Simulation summary

| Crystal | System | Method | Remark | IR intensity per cell from the dynamic dipole normal to the surface [km/mol] |
|---|---|---|---|---|
| SiO2(101) (α-cristobalite, 4.9 single silanols/nm²) | band of the bend of OH bonded to Si (mixed with the motion of the slab's own bonds; the higher in wavenumber of 2 such; one mode per cell) at the reacting site before the step O-H* + Si(nPr)Cl3 → O-Si(nPr)Cl2* + HCl, in-plane cell area of 1.6 nm² | rev-vdW-DF2 | not checked against measurements | 13 |
| otherwise H-terminated Si(110) | band of the bend of H bonded to two Si (one mode per cell) at the reacting site after the step SiH2Cl* → SiH* + HCl(g) (at two bonded surface atoms (Ge-SiH2Cl and Ge-H)), in-plane cell area of 1.3 nm² | DFT-PBEsol | not checked against measurements; the product may have lower forms | 2.1 |